Computed values

rev-vdW-DF2 predicts that Zn2SnCuO4 (#44) (pressure: 4 GPa) has a maximum first-shell O–neighbour separation r_max of 2.195 Å and a volumetric change of -14.23 %.
DFT (r2SCAN) gives brookite TiO2 (uniaxial [100] strain of -0.75%) a maximum first-shell O–neighbour separation r_max of 2.057 Å and a mean ε_trans of 0.258 %.